DFT results

- alpha-PbO2-type magnesium hydride: DFT-HSE06 longest H–neighbour distance in the first coordination sphere 1.990 Å
- C14H4Br10 (space group P-1), at 3 GPa: HSE06+D3 longest H–neighbour distance in the first coordination sphere 1.089 Å, relative volume change -17.35 %
- C<sub>6</sub>H<sub>8</sub>N<sub>10</sub>O<sub>10</sub> (space group P-1, #2): HSE06+D3 longest H–neighbour distance in the first coordination sphere 1.029 Å
- C<sub>8</sub>H<sub>8</sub>Br<sub>4</sub> (space group P2<sub>1</sub>/c, #14), biaxially strained by +0.75% in the (001) plane: HSE06+D3 longest H–neighbour distance in the first coordination sphere 1.097 Å, strain perpendicular to the (001) plane -0.376 %
- C17H22B10 (space group P-1), at 6 GPa: r²SCAN+D3(BJ) longest H–neighbour distance in the first coordination sphere 1.180 Å, relative volume change -19.70 %
- C7H4Cl2O (space group P21), -1.5% biaxial strain in the (001) plane: HSE06+D3 longest H–neighbour distance in the first coordination sphere 1.105 Å, strain perpendicular to the (001) plane 1.963 %
- C<sub>3</sub>H<sub>9</sub>ClSi (space group P2<sub>1</sub>/m, #11), external pressure of 2 GPa: HSE06+D3 longest H–neighbour distance in the first coordination sphere 1.090 Å, relative volume change -14.95 %
- C<sub>26</sub>H<sub>10</sub>F<sub>2</sub>N<sub>4</sub>S<sub>2</sub> (space group P-1, #2), external pressure of 4 GPa: HSE06+D3 longest H–neighbour distance in the first coordination sphere 1.081 Å, relative volume change -16.93 %
- C<sub>8</sub>H<sub>10</sub>N<sub>2</sub>O<sub>6</sub> (space group P1, #1): r²SCAN+D3(BJ) longest H–neighbour distance in the first coordination sphere 1.097 Å
- C<sub>16</sub>H<sub>12</sub>N<sub>8</sub>Se<sub>2</sub> (space group P-1, #2), external pressure of 4.5 GPa: HSE06+D3 longest H–neighbour distance in the first coordination sphere 1.081 Å, relative volume change -18.19 %
- C<sub>6</sub>H<sub>4</sub>ClNO<sub>2</sub> (space group P1, #1), external pressure of 6 GPa: r²SCAN+D3(BJ) longest H–neighbour distance in the first coordination sphere 1.102 Å, relative volume change -19.94 %
- C<sub>26</sub>H<sub>34</sub>N<sub>4</sub> (space group P-1, #2), external pressure of 1 GPa: HSE06+D3 longest H–neighbour distance in the first coordination sphere 1.104 Å, relative volume change -6.184 %